DFT results

Compound & Space group & Theory & Result \\
\hline
PtNiTa6 & Pm-3, cubic & DFT (PBEsol) & VRH shear modulus G 105.6 GPa; Hill Young's modulus EH 275.1 GPa; frequency of the highest optical mode at Γ in the computed cell 264.0 cm^-1; enthalpy of mixing ΔH_mix from the Pm-3n end members Ta3Pt and Ta3Ni -2.975 meV/atom; Poisson's ratio (Voigt–Reuss–Hill average) 0.302; aggregate compressional wave velocity VP 4.700 km s⁻¹ \\
Cu2InPd3 & P-3m1, trigonal & MACE-MPA-0 (machine-learned potential) & VRH shear modulus G 37.84 GPa; Hill Young's modulus EH 102.8 GPa; elastic stiffness constant C11 161.1 GPa; elastic stiffness constant C12 83.35 GPa; elastic stiffness constant C13 100.8 GPa; elastic stiffness constant C33 212.7 GPa \\